Calculations on the reaction Si(NCO)4 → Si(NCO)3* + NCO* on bare Mo(110) surface (1.12 nm² periodic slab model) with rev-vdW-DF2//r2SCAN+rVV10 (remark: not checked against measurements) yield a reaction energy (from the separated reactants to the adsorbed products) of -4.56 eV.